Simulation summary

At the HSE06 level, La8Ge5Sb [No. 82] shows a density of states within about 0.4 eV of the Fermi level of 0.515 states/eV per atom. At the WC level, V2MoAu(110) [No. 123] (11.0 Å slab) (remark: doubtful: it includes the strain energy of another functional's geometry) shows a surface energy of 2.22 J/m2.